Computed values

| Formula | Symmetry | Functional | ρ_calc [g/cm³] | Energy above the lowest-energy combination of other phases [meV atom⁻¹] | E_coh [eV atom⁻¹] |
|---|---|---|---|---|---|
| Pa2C2S | P-3m1 | r2SCAN meta-GGA | 9.58 | 10 | 7.23 |